First-principles data

- FeNi5Pd2 (I4/mmm): DFT-r2SCAN site-resolved magnetic moment (Fe) 3.17 μ_B, site-resolved magnetic moment (Pd) 0.21 μ_B
- rubidium calcium neptunium bromide RbCaNpBr6 (P-31c, No. 163): r2SCAN+U site-resolved magnetic moment (Np) 3.78 μ_B